DFT results

Si at the Σ5 (210)[001] symmetric tilt grain boundary in fcc Cu, substituting on the most compressed Cu site, one solute atom per 0.86 nm² by DFT (r2SCAN) (remark: this method missed its lab check) => solute segregation energy, referenced to a substitutional site in bulk Cu (negative values favour segregation) 0.02 eV
amorphous In-Ga-Zn-O (In:Ga:Zn = 1:1:4), Zn atom (bonded to 5 O; to 6 O without the defect; 2.62 Å from the defect) at an O vacancy holding one H (charge -1; as H on metal; the missing O was bonded to 1 In and 3 Zn; nearest metals Ga at 1.5 Å, In at 1.8 Å, Zn at 2.5 Å, Zn at 2.6 Å and Zn at 3.3 Å) by HSE06 on r²SCAN geometries (remark: such values missed their lab check; a learned potential made the glass; metals trap two of the electrons, and in HSE06 such forms are almost never as stable as charge +1) => QCC C_Q for Zn-67 20.0 MHz
H3PO4 pathway for Si–N cleavage of the SiO_xN_y model cluster Si(OSiH3)2(OH)-NHSiH3 in water, 3 further explicit waters, etchant at 1 mol/L, associative path by PBE0-D3(BJ)/SMD//B3LYP-D4 (remark: this method missed its lab check) => reactant-complex free energy at 25 °C, referenced to the free reactants 20.4 kJ mol⁻¹, activation free energy from the separated reactants to the first transition state (Si–O bond formation) at 25 °C 40.8 kJ mol⁻¹, Gibbs free energy of the intermediate (adduct) relative to the separated reactants at 25 °C 10.0 kJ mol⁻¹, relative free energy of TS2 at 25 °C (Si-N cleavage, separated reactants taken as zero) 17.2 kJ mol⁻¹, product-complex free energy at 25 °C, referenced to the free reactants -36.2 kJ mol⁻¹
4H-SiC, Cu(Si), 4H polytype, hexagonal (h) Si site, neutral, 3 unpaired electrons, 1e20 defects/cm³ by PBEsol (partly with r²SCAN force constants) + T-matrix and Boltzmann transport (remark: the same calculation in r2SCAN missed its lab check; leaves out scattering by the defect's spin or reorientation; from a small supercell, whose images affect the defect strongly) => κ_lat perpendicular to c at room temperature 193 W/m-K, lattice contribution to the thermal conductivity in the c direction at room temperature 172 W/m-K